DFT results

Formula, Space group, System, Method, Remark, Result
MgGaInSe2STe, P1, -, PBEsol, -, hole effective mass mh* harmonically averaged over directions 0.275 m_0
WRhCoCu, F-43m, -, WC, -, "near-Fermi-level density of states (DOS, window half-width ≈ 0.2 eV) 0.863 states/eV per atom; avg. Fermi velocity vF 2.069 10⁵ m/s; spin polarization P close to the Fermi level 25.08 %"
full-Heusler TiFe2Ge, Fm-3m, -, PBEsol, -, longitudinal sound speed in the polycrystalline material 7.152 km/s; transverse elastic wave velocity in the polycrystal 4.095 km/s; elastic Debye temperature θD 595.7 K
Sc5Ge3, P63/mcm, "+3% biaxial strain in the (0001) plane, other dimensions held", PBEsol, "doubtful: the average over energy may be far from the value at the Fermi level itself, and can even change the other way", "near-Fermi-level density of states (DOS, window half-width ≈ 0.4 eV) 0.753 states/eV per atom"
fcc Rn, -, initial space group R-3m, r2SCAN+D3(BJ), -, Hill-averaged shear modulus GH 1.96 GPa; E_VRH 4.90 GPa; C11 4.80 GPa; C12 2.50 GPa; C44 2.80 GPa
V3C, Pmmn, -, AM05, doubtful: it includes the strain energy of another functional's geometry, formation energy per atom -0.35 eV atom⁻¹
WTa3Te8, P-6m2, 8 GPa, MS0, -, "near-Fermi-level density of states (DOS, window half-width ≈ 0.4 eV) 0.588 states/eV per atom"
C3Cl3BrN2S3, P2_1/m, -, HSE06+D3(BJ), -, mean atomic volume 21.3 Å3/atom